First-principles data

[GGA-PBEsol] Zr3Ti2Ir3 (space group P6_3/mcm, #193): density of states within about 0.4 eV of the Fermi level = 0.970 states/eV per atom, shear modulus (Hill average) = 54.24 GPa, Young's modulus (Hill average) = 148.0 GPa, elastic constant C11 = 261.1 GPa, elastic constant C12 = 172.5 GPa, elastic constant C13 = 120.2 GPa
[r2SCAN+D3(BJ)-ATM] HfZrSn2S8 (space group I-4m2), (100) surface, 8.3 Å film: ionization potential = 6.28 eV